{"formula": "rhombohedral Mg3Al2S6", "sg": "R3, No. 146", "xc": "SevenNet-l3i5 (machine-learned potential)", "Voigt–Reuss–Hill shear modulus [GPa]": 18.54, "VRH-averaged elastic modulus E [GPa]": 47.83, "elastic modulus C11 [GPa]": 62.82, "elastic modulus C12 [GPa]": 25.10, "elastic modulus C13 [GPa]": 24.54, "elastic modulus C33 [GPa]": 67.93}
{"formula": "tetragonal ordered Al0.5Ga0.5N", "sg": "P4/mmm, No. 123", "xc": "r2SCAN", "calculated energy band gap [eV]": 1.75}